r2SCAN+rVV10 gives NF3·HF (P-1) a bulk modulus of 8 GPa. DFT (r2SCAN) predicts that Y3Sc4Se8 (R-3m) has a density of 5.15 g/cm³, an energy above competing phases of 13 meV/atom, a cohesive energy of 5.24 eV/atom and a states at Fermi level of 0.44 per eV per atom.